## gas-phase reaction Si(OMe)3(O2CH) → SiH(OMe)3 + CO2
transition-state theory on PBE0-D3(BJ) results
remark: not checked against measurements
log10 of the high-pressure rate constant in s⁻¹ (200 °C): -11.5
log10 of the high-pressure rate constant in s⁻¹ (300 °C): -7.3
log10 of the high-pressure rate constant in s⁻¹ (400 °C): -4.3

## gas-phase reaction Pb(OEt)2 → PbH(OEt) + MeCHO
transition-state theory on CCSD(T)//PBE0-D3(BJ) results
remark: not checked against measurements; the saddle lies below the separated products
log10 of the high-pressure rate constant in s⁻¹ (200 °C): 0.6
log10 of the high-pressure rate constant in s⁻¹ (300 °C): 2.8
log10 of the high-pressure rate constant in s⁻¹ (400 °C): 4.4

## gas-phase reaction AsH2(NHMe) → AsH + MeNH2
transition-state theory on r2SCAN-D4//PBE0-D3(BJ) results
remark: not checked against measurements; the products need a change of spin
log10 of the high-pressure rate constant in s⁻¹ (200 °C): -6.4
log10 of the high-pressure rate constant in s⁻¹ (300 °C): -2.9
log10 of the high-pressure rate constant in s⁻¹ (400 °C): -0.5

## gas-phase reaction TeHEt → Te + C2H6
transition-state theory on PBE0-D3(BJ) results
remark: not checked against measurements; the products need a change of spin
log10 of the high-pressure rate constant in s⁻¹ (200 °C): -4.4
log10 of the high-pressure rate constant in s⁻¹ (300 °C): -1.4
log10 of the high-pressure rate constant in s⁻¹ (400 °C): 0.8

## gas-phase reaction AlH2(OSiMe3) → AlH + SiMe3(OH)
transition-state theory on ωB97M-V//PBE0-D3(BJ) results
remark: not checked against measurements
log10 of the high-pressure rate constant in s⁻¹ (200 °C): -21.7
log10 of the high-pressure rate constant in s⁻¹ (300 °C): -15.6
log10 of the high-pressure rate constant in s⁻¹ (400 °C): -11.4

## gas-phase reaction Zr(iBu)4 → ZrH(iBu)3 + Me2C=CH2
transition-state theory on PBE0-D3(BJ) results
remark: not checked against measurements; the saddle lies below the separated products
log10 of the high-pressure rate constant in s⁻¹ (200 °C): 1.7
log10 of the high-pressure rate constant in s⁻¹ (300 °C): 3.7
log10 of the high-pressure rate constant in s⁻¹ (400 °C): 5.2

## gas-phase reaction V(NiPr2)4 → V(NHiPr)(NiPr2)3 + propene
transition-state theory on ωB97M-V//PBE0-D3(BJ) results
remark: not checked against measurements
log10 of the high-pressure rate constant in s⁻¹ (200 °C): -20.1
log10 of the high-pressure rate constant in s⁻¹ (300 °C): -14.3
log10 of the high-pressure rate constant in s⁻¹ (400 °C): -10.2

## gas-phase reaction PH2(OiPr) → PH2(OH) + propene
transition-state theory on CCSD(T)//PBE0-D3(BJ) results
remark: not checked against measurements
log10 of the high-pressure rate constant in s⁻¹ (200 °C): -14.0
log10 of the high-pressure rate constant in s⁻¹ (300 °C): -9.1
log10 of the high-pressure rate constant in s⁻¹ (400 °C): -5.7

## gas-phase reaction BiEt3 → BiHEt2 + C2H4
transition-state theory on PBE0-D3(BJ) results
remark: not checked against measurements
log10 of the high-pressure rate constant in s⁻¹ (200 °C): -10.5
log10 of the high-pressure rate constant in s⁻¹ (300 °C): -6.2
log10 of the high-pressure rate constant in s⁻¹ (400 °C): -3.2

## gas-phase reaction TaF4(OEt) → TaF4(OH) + C2H4
transition-state theory on CCSD(T)//PBE0-D3(BJ) results
remark: not checked against measurements
log10 of the high-pressure rate constant in s⁻¹ (200 °C): -11.2
log10 of the high-pressure rate constant in s⁻¹ (300 °C): -6.9
log10 of the high-pressure rate constant in s⁻¹ (400 °C): -3.8

## gas-phase reaction Zr(vinyl)4 → ZrH(vinyl)3 + C2H2
transition-state theory on PBE0-D3(BJ)//ωB97M-V results
remark: not checked against measurements; the saddle lies below the separated products
log10 of the high-pressure rate constant in s⁻¹ (200 °C): -5.8
log10 of the high-pressure rate constant in s⁻¹ (300 °C): -2.5
log10 of the high-pressure rate constant in s⁻¹ (400 °C): -0.2

## the gas-phase reaction Bi(NiPr2)3 → BiH(NiPr2)2 + iPrN=CMe2
transition-state theory on r2SCAN-D4//PBE0-D3(BJ) results
remark: not checked against measurements
log10 of the high-pressure rate constant in s⁻¹ (200 °C): -4.0
log10 of the high-pressure rate constant in s⁻¹ (300 °C): -1.0
log10 of the high-pressure rate constant in s⁻¹ (400 °C): 1.1

## gas-phase reaction Hf(vinyl)(OMe)3 → HfH(OMe)3 + C2H2
transition-state theory on ωB97M(2)//PBE0-D3(BJ) results
remark: not checked against measurements
log10 of the high-pressure rate constant in s⁻¹ (200 °C): -9.3
log10 of the high-pressure rate constant in s⁻¹ (300 °C): -5.3
log10 of the high-pressure rate constant in s⁻¹ (400 °C): -2.5

## gas-phase reaction AlMe2(NEtMe) → AlMe2(NHMe) + C2H4
transition-state theory on ωB97M-V results
remark: not checked against measurements
log10 of the high-pressure rate constant in s⁻¹ (200 °C): -19.0
log10 of the high-pressure rate constant in s⁻¹ (300 °C): -13.3
log10 of the high-pressure rate constant in s⁻¹ (400 °C): -9.2

## gas-phase reaction Nb(NtBu)H(NEt2)2 → Nb(NtBu)(NEt2) + HNEt2
transition-state theory on ωB97M-V//PBE0-D3(BJ) results
remark: not checked against measurements; the saddle lies below the separated products; a ground state's spin is unsure; the products need a change of spin
log10 of the high-pressure rate constant in s⁻¹ (200 °C): -13.4
log10 of the high-pressure rate constant in s⁻¹ (300 °C): -7.4
log10 of the high-pressure rate constant in s⁻¹ (400 °C): -3.9

## gas-phase reaction Ta(NEtMe)5 → TaH(NEtMe)4 + MeN=CHMe
transition-state theory on ωB97M-V//PBE0-D3(BJ) results
remark: not checked against measurements
log10 of the high-pressure rate constant in s⁻¹ (200 °C): -4.3
log10 of the high-pressure rate constant in s⁻¹ (300 °C): -1.2
log10 of the high-pressure rate constant in s⁻¹ (400 °C): 1.0

## gas-phase reaction PH2(NEtMe) → PH3 + MeN=CHMe
transition-state theory on ωB97M-V//PBE0-D3(BJ) results
remark: not checked against measurements
log10 of the high-pressure rate constant in s⁻¹ (200 °C): -24.3
log10 of the high-pressure rate constant in s⁻¹ (300 °C): -17.7
log10 of the high-pressure rate constant in s⁻¹ (400 °C): -13.1

## gas-phase reaction ZnMe(OEt) → ZnHMe + MeCHO
transition-state theory on PBE0-D3(BJ) results
remark: not checked against measurements
log10 of the high-pressure rate constant in s⁻¹ (200 °C): -2.5
log10 of the high-pressure rate constant in s⁻¹ (300 °C): 0.3
log10 of the high-pressure rate constant in s⁻¹ (400 °C): 2.3

## gas-phase reaction Hf(iPr)(OMe)3 → HfH(OMe)3 + propene
transition-state theory on r2SCAN-D4//PBE0-D3(BJ) results
remark: not checked against measurements
log10 of the high-pressure rate constant in s⁻¹ (200 °C): -2.7
log10 of the high-pressure rate constant in s⁻¹ (300 °C): 0.0
log10 of the high-pressure rate constant in s⁻¹ (400 °C): 1.9

## gas-phase reaction Al(iBu)3 → AlH(iBu)2 + Me2C=CH2
transition-state theory on CCSD(T)//PBE0-D3(BJ) results
remark: not checked against measurements
log10 of the high-pressure rate constant in s⁻¹ (200 °C): 1.0
log10 of the high-pressure rate constant in s⁻¹ (300 °C): 3.3
log10 of the high-pressure rate constant in s⁻¹ (400 °C): 4.9

## gas-phase reaction Hf(NEtMe)4 → Hf(NHMe)(NEtMe)3 + C2H4
transition-state theory on ωB97M(2)//PBE0-D3(BJ) results
remark: not checked against measurements
log10 of the high-pressure rate constant in s⁻¹ (200 °C): -17.8
log10 of the high-pressure rate constant in s⁻¹ (300 °C): -12.4
log10 of the high-pressure rate constant in s⁻¹ (400 °C): -8.6

## gas-phase reaction Pb(NMe2)4 → PbH(NMe2)3 + MeN=CH2
transition-state theory on ωB97M-V//PBE0-D3(BJ) results
remark: not checked against measurements; spin-contaminated
log10 of the high-pressure rate constant in s⁻¹ (200 °C): -3.1
log10 of the high-pressure rate constant in s⁻¹ (300 °C): 0.0
log10 of the high-pressure rate constant in s⁻¹ (400 °C): 2.3

## gas-phase reaction InCl2(NiPr2) → InCl2(NHiPr) + propene
transition-state theory on PBE0-D3(BJ) results
remark: not checked against measurements
log10 of the high-pressure rate constant in s⁻¹ (200 °C): -14.5
log10 of the high-pressure rate constant in s⁻¹ (300 °C): -9.7
log10 of the high-pressure rate constant in s⁻¹ (400 °C): -6.2

## the gas-phase reaction Sn(OMe)2 → SnH(OMe) + HCHO
transition-state theory on CCSD(T)//PBE0-D3(BJ) results
remark: not checked against measurements; the saddle lies below the separated products
log10 of the high-pressure rate constant in s⁻¹ (200 °C): -2.9
log10 of the high-pressure rate constant in s⁻¹ (300 °C): 0.0
log10 of the high-pressure rate constant in s⁻¹ (400 °C): 2.0

## gas-phase reaction AlEt3 → AlHEt2 + C2H4
transition-state theory on PBE0-D3(BJ) results
remark: not checked against measurements; the saddle lies below the separated products
log10 of the high-pressure rate constant in s⁻¹ (200 °C): -0.8
log10 of the high-pressure rate constant in s⁻¹ (300 °C): 1.6
log10 of the high-pressure rate constant in s⁻¹ (400 °C): 3.3

## gas-phase reaction InH2(NiPr2) → InH2(NHiPr) + propene
transition-state theory on PBE0-D3(BJ) results
remark: not checked against measurements
log10 of the high-pressure rate constant in s⁻¹ (200 °C): -14.7
log10 of the high-pressure rate constant in s⁻¹ (300 °C): -9.7
log10 of the high-pressure rate constant in s⁻¹ (400 °C): -6.2

## gas-phase reaction Zr(NMe2)3(NEtMe) → Zr(NHMe)(NMe2)3 + C2H4
transition-state theory on ωB97M(2)//PBE0-D3(BJ) results
remark: not checked against measurements
log10 of the high-pressure rate constant in s⁻¹ (200 °C): -17.4
log10 of the high-pressure rate constant in s⁻¹ (300 °C): -12.0
log10 of the high-pressure rate constant in s⁻¹ (400 °C): -8.3

## the gas-phase reaction Si(tBu)(OMe)3 → SiH(OMe)3 + Me2C=CH2
transition-state theory on r2SCAN-D4//PBE0-D3(BJ) results
remark: not checked against measurements
log10 of the high-pressure rate constant in s⁻¹ (200 °C): -23.0
log10 of the high-pressure rate constant in s⁻¹ (300 °C): -16.8
log10 of the high-pressure rate constant in s⁻¹ (400 °C): -12.4

## gas-phase reaction Hf(NMe2)3(OtBu) → Hf(NMe2)3(OH) + Me2C=CH2
transition-state theory on CCSD(T)//PBE0-D3(BJ) results
remark: not checked against measurements
log10 of the high-pressure rate constant in s⁻¹ (200 °C): -16.2
log10 of the high-pressure rate constant in s⁻¹ (300 °C): -11.0
log10 of the high-pressure rate constant in s⁻¹ (400 °C): -7.3

## the gas-phase reaction Zr(OiPr)4 → Zr(OH)(OiPr)3 + propene
transition-state theory on ωB97M-V//PBE0-D3(BJ) results
remark: not checked against measurements
log10 of the high-pressure rate constant in s⁻¹ (200 °C): -16.5
log10 of the high-pressure rate constant in s⁻¹ (300 °C): -11.2
log10 of the high-pressure rate constant in s⁻¹ (400 °C): -7.5

## gas-phase reaction Hf(OEt)4 → Hf(OH)(OEt)3 + C2H4
transition-state theory on ωB97M-V//PBE0-D3(BJ) results
remark: not checked against measurements
log10 of the high-pressure rate constant in s⁻¹ (200 °C): -17.4
log10 of the high-pressure rate constant in s⁻¹ (300 °C): -12.0
log10 of the high-pressure rate constant in s⁻¹ (400 °C): -8.2

## gas-phase reaction GaMe2(NHEt) → GaMe2(NH2) + C2H4
transition-state theory on PBE0-D3(BJ) results
remark: not checked against measurements; a lower saddle may have been missed
log10 of the high-pressure rate constant in s⁻¹ (200 °C): -17.6
log10 of the high-pressure rate constant in s⁻¹ (300 °C): -12.1
log10 of the high-pressure rate constant in s⁻¹ (400 °C): -8.3